Calculated properties

cubic perovskite CsCdF3 (Pm-3m)
functional: GGA-PBEsol
remark: without LO-TO splitting
highest zone-center phonon: 368 cm⁻¹

orthorhombic-I hafnium oxide
functional: HSE06@PBE
computed band gap: 5.86 eV
experiment: HfO2 (monoclinic, P21/c): band gap = 5.8 eV

CoRuCuAl (I-4m2)
functional: SevenNet-l3i5 (machine-learned potential)
remark: doubtful: it relaxed to a cell whose proportions differ from the given one's by over 8%
shear modulus (Hill average): 36.51 GPa
Young's modulus (Hill average): 102.8 GPa
elastic constant C11: 223.8 GPa
elastic constant C12: 211.2 GPa
elastic constant C13: 155.7 GPa
elastic constant C33: 211.2 GPa

SrC2N2S2 (#15)
functional: GLLB-SC
remark: doubtful
hole mass (harmonic mean over directions): 1.734 m_e

intermetallic Ru4Ir3 (#156), at 6 GPa
functional: GGA-PBE
density of states within about 0.4 eV of the Fermi level: 0.854 states/eV per atom

PbGeSeS3 (#1)
functional: GGA-PBEsol
remark: doubtful
hole mass (harmonic mean over directions): 0.556 m_e

intermetallic VNiCd (#38)
functional: GGA-PBE
volume: 16.2 Å³ per atom

hafnium zirconium sulfide Hf2ZrS6 (#164), +4.5% shear strain between [11-20] and [1-100]
functional: LDA
computed band gap: 0.53 eV

Al3P2As (#156)
functional: SevenNet-0 (machine-learned potential)
remark: without LO-TO splitting
highest zone-center phonon: 406 cm⁻¹

Pb2ZrHfO6 (Pmm2)
functional: GGA-PBEsol
volume: 14.2 Å³ per atom

ordered AlP0.75As0.25 (#38)
functional: GGA-PBE
hole mass (harmonic mean over directions): 0.306 m_e
shear modulus (Hill average): 45.27 GPa
Young's modulus (Hill average): 114.0 GPa
Poisson's ratio (Hill average): 0.259
Vickers hardness (empirical estimate): 6.836 GPa

rock-salt sodium fluoride (#225)
functional: HSE06@PBE
computed smallest direct gap: 8.534 eV
experiment: band gap = 11.6 eV (NaCl structure)

HfTi5O6 (P-6)
functional: LAK
remark: doubtful: it includes the strain energy of another functional's geometry
formation energy: -2.75 eV per atom

ordered LaCl1.5I1.5 (#38)
functional: optB88-vdW
remark: without LO-TO splitting
highest zone-center phonon: 213 cm⁻¹

gold aluminum gallium sulfide Au3Al2GaS6 (#8)
functional: GGA-PBE
remark: doubtful: it includes the strain energy of another functional's geometry
formation energy: -0.37 eV per atom

Y3LuSi6N8O6 (#8)
functional: HSE
computed smallest direct gap: 4.767 eV

ordered Ta0.5Nb0.5Ru (#123)
functional: PET-MAD-S 1.6 (machine-learned potential)
remark: doubtful: it relaxed to a cell whose proportions differ from the given one's by over 8%; without LO-TO splitting
highest zone-center phonon: 218 cm⁻¹

lithium bismuth niobium oxide Li2BiNbO6 (#148)
functional: GGA-PBE
volume: 11.6 Å³ per atom

WMoGeSi3 (#99)
functional: GGA-PBE
computed band gap: 0.00 eV

Pb2ZrTiO6 (P4/mmm), started as Cmmm
functional: GGA-PBEsol
energy relative to the P4/mmm structure: 0.00 meV/atom

rock-salt tin carbide
functional: PET-OMat-S (machine-learned potential)
remark: without LO-TO splitting
highest zone-center phonon: 250 cm⁻¹

ordered Ga1.5In0.5O3 (#8)
functional: MACE-MPA-0 (machine-learned potential)
volume: 11.9 Å³ per atom

Zn2SnSiO6 (#146), +2.4% biaxial strain in the (0001) plane
functional: GGA-PBEsol
electron effective mass: 0.23 electron masses

In4AlN3P2 (#160)
functional: PET-OMat-S (machine-learned potential)
shear modulus (Hill average): 31.86 GPa
Young's modulus (Hill average): 85.23 GPa
elastic constant C11: 119.7 GPa
elastic constant C12: 68.42 GPa
elastic constant C13: 58.60 GPa
elastic constant C33: 187.9 GPa